single ruthenium adatom on Ta(110) whose surface layer is a quarter Au | transition-state theory on RPBE with r2SCAN+rVV10's prefactor (remark: not checked against measurements; the added element's arrangement is assumed) | k_hop per path along the easiest direction (T = 25 °C) 5.7e-09 s⁻¹ | k_hop per path along the easiest direction (T = 100 °C) 8e-05 s⁻¹ | k_hop per path along the easiest direction (T = 250 °C) 4.3 s⁻¹ | k_hop per path along the easiest direction (T = 400 °C) 1800 s⁻¹